Calculated properties

Task: estimate the MVS result for HfZr₂Pt₄Ge₄ [Immm] (remark: doubtful: the average over energy may be far from the value at the Fermi level itself, and can even change the other way).
Answer: density of states within about 0.4 eV of the Fermi energy 0.314 states/eV per atom

Task: estimate the DD-r2SCANH result for Ba4AsBr5 [Immm].
Answer: theoretical min. direct gap 3.049 eV

Task: estimate the PET-OMat-S (machine-learned potential) result for C3Si7 [Cm] (+0.8% biaxial strain in the (001) plane).
Answer: mean atomic volume 13.9 Å3/atom

Task: estimate the r2SCAN result for MgSiB₄ [Immm].
Answer: density 2.945 g cm⁻³ and ⟨dNN⟩ 1.966 Å

Q: What does r2SCAN give for CoPtO₄ [I4₁md] (spins ferromagnetic) (remark: doubtful)?
A: The magnetic moment is 0.40 μ_B/atom.

Task: estimate the WC result for LaAgO3 [Pm-3m] (on the lattice of LaCuO3).
Answer: density of states within about 0.2 eV of the Fermi energy 0.144 states/eV per atom

Q: What does HLE17 give for Sr2MnNbO6 [Fm-3m]?
A: The magnetic moment is 0.40 μ_B/atom.

Q: What does r2SCAN give for ZnAlInS₂Te₂ [C2] (remark: doubtful)?
A: The effective mass of electrons is 0.26 m_e.

Q: What does r2SCAN give for Ta₁₂AlSi₅C₆ [P-62m]?
A: The mean atomic volume is 13.8 Å3/atom.

Q: What does PBEsol give for CaMg₂Ge₂ [I4/mmm]?
A: The theoretical bandgap is 0.00 eV.

Task: estimate the DD-r2SCANH result for NaAgZnSnS4 [I-4] (+3% biaxial strain in the (100) plane).
Answer: theoretical min. direct gap 2.335 eV

Task: estimate the r2SCAN+D3(BJ) result for tetragonal bismuth oxide iodide (remark: doubtful).
Answer: directional harmonic mean hole mass ⟨1/mh*⟩⁻¹ 0.664 m_e

Q: What does PBEsol give for GeHfO4 [Amm2] (remark: doubtful)?
A: The directional harmonic mean hole mass ⟨1/mh*⟩⁻¹ is 3.266 m_e.

Task: estimate the HSE06 result for BaCa₅ZrO₈ [Immm].
Answer: mean atomic volume 15.6 Å3/atom

Q: What does LDA give for Mg2IrZnO6 [R3]?
A: The density of states within about 0.2 eV of the Fermi energy is 0.699 states/eV per atom.

Q: What does r2SCAN give for YO₂ [I4₁/amd]?
A: The formation energy from the elements is -2.70 eV per atom.

Task: estimate the r2SCAN result for In₈As₃Sb₅ [C222] (-2.4% uniaxial strain along [100]).
Answer: mean atomic volume 25.6 Å3/atom

Q: What does HSE06 give for Mo₂VSe₂Te₄ [P3m1] (+2% biaxial strain in the (0001) plane, other dimensions held)?
A: The theoretical bandgap is 0.00 eV.

Task: estimate the r2SCAN+rVV10 result for PdNi₄Cu₄In₃ [P3m1].
Answer: formation energy from the elements -0.03 eV per atom

Q: What does PET-MAD-S 1.6 (machine-learned potential) give for Mg₄ZnS₅ [R-3m]?
A: The min. optical phonon freq. at Γ (imag. as negative) is 74.37 cm-1.

Task: estimate the SCAN result for PbHg₄S₅ [I-4m2] (remark: doubtful: it includes the strain energy of another functional's geometry).
Answer: formation energy from the elements -0.19 eV per atom

Q: What does HSE06 give for Cs₂ScCl₅ [P4/mmm]?
A: The cell parameter a is 7.621 Å, the c is 5.055 Å, the density is 2.760 g cm⁻³ and the ⟨dNN⟩ is 2.784 Å.

Task: estimate the PBEsol result for Mo₄Co₃Ir [Pmm2] (at 4 GPa).
Answer: mean atomic volume 12.9 Å3/atom

Q: What does HSEsol give for V₃Al [P6₃/mmc]?
A: The theoretical bandgap is 0.00 eV.
When V3Al (phase not stated) is measured, the band gap is 0 eV (a metal, no gap).

Task: estimate the LDA result for YLuBi₂ [P4/mmm] (on the lattice of YUBi2).
Answer: density of states within about 0.2 eV of the Fermi energy 0.141 states/eV per atom

Task: estimate the rVV10 result for FeNbF6 [Fm-3m].
Answer: density of states within about 0.2 eV of the Fermi energy 0.663 states/eV per atom, spin polarisation near the Fermi level -100 %, isotropic shear modulus μ (Hill approximation) 23.31 GPa, E_Hill 63.81 GPa, elastic stiffness coefficient c11 155.7 GPa and elastic stiffness coefficient c12 43.62 GPa

Task: estimate the SCAN0 result for AuRhO₂ [R-3m] (remark: doubtful).
Answer: theoretical min. direct gap 3.476 eV

Task: estimate the SCAN result for Mn₂PtPdNi₂ [P4/mmm].
Answer: magnetic moment 1.69 μ_B/atom

Q: What does TASK give for CaTlInPbI₆ [R3]?
A: The effective mass of electrons is 0.97 m_e.

Q: What does PBEsol+DMFT give for Mo4NiGaS8 [F-43m]?
A: The largest persistent d-electron local moment in the paramagnet is 0.170 μB, the largest equal-time local magnetic moment of any d shell is 1.702 μB and the mass enhancement m*/m is 1.207.

Task: estimate the HSE06 result for DyLi2Pb [Fm-3m] (on the lattice of DyPd2Pb).
Answer: theoretical bandgap 0.00 eV

Q: What does PBEsol give for BaSn [P6₃/mmc] (on the lattice of BaBi)?
A: The mean magnitude of the group velocity on the Fermi surface is 2.635 10⁵ m/s.